Calculated properties

When unstrained CaRuO3 (Pnma) is measured, the band gap is 0 eV (a metal, no gap). Within HSE06, CaRuO3 (calcium ruthenium trioxide) (#221) (on the lattice of SrRuO3) is found to have a calculated E_gap of 0.00 eV.
HfZr2TiSi4 (#6) (+1% uniaxial strain along [001]) was studied in PBE, where its distance from Hf to its farthest first-shell neighbor equals 2.904 Å and its mean transverse normal strain equals -0.216 %.
Within PBEsol, Fe6CoMnNi2 (#99) (remark: doubtful) is found to have an electronic DOS in a window of about ±0.2 eV centered on the Fermi energy of 1.160 states/eV per atom, an electron spin polarization in an energy window around E_F of 8.44 % and a maximum local spin moment of 2.368 Bohr magnetons.
Within optB88-vdW, LiAlS2 (R3m) (on the lattice of LiGaS2) (remark: doubtful) is found to have a harmonic average of the effective mass of holes over crystal directions of 0.928 m0.
Within GLLB-SC, an isolated sheet of Ba3SO6 is found to have a calculated E_gap of 7.03 eV.
Within LDA, WNbP2Cl2 (#187) (on the lattice of WCrP2Cl2) is found to have an electronic DOS in a window of about ±0.2 eV centered on the Fermi energy of 0.526 states/eV per atom.
ZrSi2 (Fddd) (+3% biaxial strain in the (001) plane) was studied in PW91, where its electronic DOS in a window of about ±0.2 eV centered on the Fermi energy equals 0.347 states/eV per atom.
Measurements on unstrained GaSb (cubic, F-43m) find a bulk modulus of 55 GPa. zinc-blende gallium(III) antimonide (on the lattice of GaBi) was studied in PBEsol, where its bulk modulus B equals 30 GPa.